Computed values

With r2SCAN+rVV10, we obtain for EuLiRb2Br6 (Fm-3m) a nearest-neighbour Li–Br distance of 2.66 Å, a nearest-neighbour Eu–Br distance of 2.81 Å and a nearest-neighbour Rb–Br distance of 3.87 Å. With DFT (r2SCAN), we obtain for AgPdScY (P4mm) a ρλ along the worst axis of 9.96 ×10⁻¹⁶ Ω m². Calculations on Cu2AgCl6 (P-1) with r2SCAN+U+rVV10 yield a Js of 0.18 T. Calculations on Hf4Ni3Pt (Pmm2) with DFT (r2SCAN) yield an ε2^inter(0.5 eV) of 59, an ε2^inter(0.75 eV) of 58, an ε2^inter(1 eV) of 45, an ε2^inter(1.25 eV) of 33, an ε2^inter(1.5 eV) of 27 and an ε2^inter(2 eV) of 17. With DFT (r2SCAN), we obtain for InNb4B2As (P-6m2) a ρλ along the worst axis of 53.8 ×10⁻¹⁶ Ω m². With r2SCAN+U, we obtain for MnCa5O6 (C2/m) an average Bader charge of Ca of 1.52 e, an average Bader charge of Mn of 1.45 e and an average Bader charge of O of -1.51 e. With DFT (r2SCAN), we obtain for Zn9Ag2Sc3 (Immm) an electric field gradient (EFG) Vzz at silver nuclei of -4.35 ×10²¹ V/m² and an Ag quadrupolar asymmetry parameter ηQ of 0.89. Calculations on TiZrPb2O6 (Cm) with DFT (r2SCAN) yield a G of 39.4 GPa, a Young's modulus of 106 GPa, a transverse contraction ratio of 0.35, a density ρ of 7.81 g/cm^3, a bulk modulus B of 113 GPa and a universal anisotropy factor AU of 4.6. As measured, PbZr0.5Ti0.5O3 (alloy) has a shear modulus of 30 GPa (ceramic, sample possibly porous) and a bulk modulus of 76 GPa (ceramic, sample possibly porous).